DFT results

Crystal  Space group  System  Method  Onset of strong absorption (10 per μm) [eV]  Reflectance at 589 nm [%]  Refractive index at 589 nm  Extinction coefficient at 589 nm  Refractive index at 193 nm  Extinction coefficient at 193 nm
Pd₂GeS₆  C2/m, #12  -  DFT-r2SCAN  1.386  50.06  4.599  2.343  2.084  1.390
Al₅P₂As₃  I4̄m2, #119  under 2 GPa pressure  DFT-HSE06  4.030  23.63  2.892  0.000  2.139  2.962
La₂PbTiO₆  R3, #146  -  LAK  3.139  17.08  2.409  0.000  2.224  1.352
M'-lutetium orthotantalate  P2/c, #13  (010)-plane biaxial strain: +1.5%, cell clamped out of plane  DFT-r2SCAN  5.019  13.99  2.195  0.000  2.425  1.040
HfZr3O8  I-42m  +1.5% biaxial strain in the (100) plane  MN15-L  5.276  14.38  2.222  0.000  3.020  0.735
GaTeS  P2₁/c, #14  -  DFT-r2SCAN  1.020  37.90  2.967  1.837  2.059  2.013
Sr₃MoO₆  C2/m, #12  under 20 GPa pressure  mBEEF  3.453  15.59  2.305  0.000  1.407  0.105
La2FeCoO6  R-3  -  DFT-PBEsol  0.639  23.21  2.028  1.181  2.078  1.427